{"compound": "La3CuPbS7", "space_group": "P63", "method": "r2SCAN meta-GGA", "hole effective mass (harmonic mean over directions) [m₀]": 1.328, "GH [GPa]": 20.94, "Hill Young's modulus EH [GPa]": 54.99, "stiffness matrix element C11 [GPa]": 100.3, "stiffness matrix element C12 [GPa]": 33.22}
{"compound": "C2N4O4S3", "space_group": "C2/c", "system": "pressure: 1.5 GPa", "method": "rVV10", "hole effective mass (harmonic mean over directions) [m₀]": 2.797}
{"compound": "KBiSTe", "space_group": "R3m", "method": "HSE06 hybrid DFT", "remark": "doubtful", "hole effective mass (harmonic mean over directions) [m₀]": 1.271}
{"compound": "tetragonal CHN", "system": "pressure: 1 GPa", "method": "rev-vdW-DF2", "remark": "doubtful", "hole effective mass (harmonic mean over directions) [m₀]": 2.410}
{"compound": "Cu3TaSe4 (copper tantalum selenide)", "space_group": "I-42m", "method": "DFT-LDA", "hole effective mass (harmonic mean over directions) [m₀]": 0.614}
{"compound": "Ag2ZnSiS4", "space_group": "Pc", "system": "+0.5% uniaxial strain along [001]", "method": "r2SCAN meta-GGA", "hole effective mass (harmonic mean over directions) [m₀]": 0.914, "strain-induced change in total energy [meV per atom]": 0.080, "uniaxial stress (+ tensile, − compressive) [GPa]": 0.271}
{"compound": "C4H6N6O3", "space_group": "C2/c", "system": "(001)-plane biaxial strain: +2.4%", "method": "r²SCAN+D3(BJ)", "remark": "doubtful", "hole effective mass (harmonic mean over directions) [m₀]": 4.845}
{"compound": "H5AsCl2", "space_group": "Imm2", "method": "rev-vdW-DF2", "remark": "doubtful", "hole effective mass (harmonic mean over directions) [m₀]": 2.171}